compound  symmetry  system  theory  ⟨d_NN⟩ [angstrom]  mean distance d_avg of the 6 nearest atoms from the Se site [angstrom]
Pb₆CdSnSe₈  P2/m  on the lattice of Pb6CdSnS8  DFT-r2SCAN  2.896  2.949